Computed values

GeAs2S2Te2 (Cm) (at 4 GPa) was studied in LDA, where its V/N equals 22.5 Å³ per atom.
Within MACE-MPA-0 (machine-learned potential), CaSrHfTiO₆ (F4̄3m) is found to have a V/N of 13.0 Å³ per atom.